## zircon (ZrSiO4), F-H pair (F_O–H_i), in its lowest form at each charge
DD-r²SCAN results
remark: the pair may not be bound; not checked against measurements
(+2/0) transition level above the valence band: 4.64 eV
shift per unit pressure of the (+2/0) defect level measured from the valence band edge, E_T − E_V: -6 meV/GPa
pressure coefficient of the energy separation from the (+2/0) level up to the CBM: 33 meV/GPa

## w-GaN:(Mg,O) with Mg substituting 2.08% of cations and O substituting 2.08% of anions, stress-free, one quasi-random Ga47MgN47O cell, lowest unconstrained path found for polarization reversal in 48 formula units
HSE06 on r²SCAN+rVV10 geometries results
theoretical bandgap energy (at the transition state): 3.0 eV

## amorphous Ga-Zn oxide (Ga:Zn = 1:2), Ga atom (bonded to 5 O at 1.89 to 2.12 Å), defect-free, quenched sample 1
HSE06 on r²SCAN geometries results
remark: such values missed their lab check; a learned potential made the glass
NQCC C_Q for Ga-71: -24.6 MHz

## Fe in Im-3m, in tension along [111], other stresses relaxed
PBEsol results
remark: not checked against measurements; functionals differ widely for this metal; in PBEsol an instability sets in before the peak
engineering tensile strain at peak stress: 30 %